Computed values

solid Al(hmds)(C7H13N)H2 (C7H13N has SMILES C1CN2CCC1CC2), molecular solid, space group: P21/c, formula units per primitive cell: 4, packing: hypothetical, from the Ga analog by rev-vdW-DF2 -> crystal density 1.115 g cm⁻³, unique-axis length 14.538 angstrom
TaCl5 on clean monoclinic HfO2(-111), molecularly adsorbed at 0.76 per nm² by r2SCAN+rVV10 (remark: not checked against measurements) -> adsorption energy, negative when adsorption is favourable -3.50 eV
surface reaction CH2NH2_ads → CHNH2_ads + H_ads on IrAl(110), Al/Ir termination by harmonic transition-state theory on r2SCAN+rVV10//rev-vdW-DF2 (remark: the same calculation in rev-vdW-DF2 missed its lab check on barriers) -> log10 of the forward rate constant in s⁻¹ at 200 °C 8.7, log10 of the forward rate constant in s⁻¹ at 300 °C 9.4, log10 of the forward rate constant in s⁻¹ at 400 °C 9.9, log10 of the reverse rate constant in s⁻¹ at 300 °C, per site at unit coverages 3.9
H2S adsorbed on clean Si(100)-(2×2), primitive cell, buckled dimers, molecularly adsorbed at 0.85 per nm² by RPBE-D3//r2SCAN+rVV10 (remark: the same calculation in r2SCAN+rVV10 missed its lab check; at best metastable, as a reacted form is lower in r2SCAN+rVV10) -> adsorption energy, negative when adsorption is favourable -0.86 eV